First-principles data

1. bare (111)-oriented palladium surface, surface Pd atom (bonded to 9 Pd, and to C and Mo of the adsorbate; 0.1 Å above the adsorbate-free surface's top heavy atom) beside intact adsorbed Mo(CO)6, coverage 0.95 per nm²: r²SCAN ΔSCF on r²SCAN+rVV10 geometries (remark: its lab check passed, but had no case like this; at best metastable, as a reacted form is lower) Pd 3d5/2 core-level binding energy relative to EF (calibrated against one experimental peak) 335.78 eV, Pd 3d5/2 chemical shift referenced to the substrate's own Pd 3d5/2 line 0.70 eV, ΔBE_initial(Pd 3d5/2) vs. substrate peak 0.23 eV, final-state component of the Pd 3d5/2 CLS (referenced to the substrate line) 0.47 eV